Calculated properties

Formula  Symmetry  Functional  Result
N<sub>2</sub>OTi<sub>2</sub>  C2/c, #15  r2SCAN  mean atomic volume 10.4 Å³/atom
Ba<sub>2</sub>LaO<sub>6</sub>Sb  R-3, #148  r2SCAN  calculated density 6.49 g/cm3; ΔE vs. competing phases -78 meV atom⁻¹; cohesive energy 5.62 eV/atom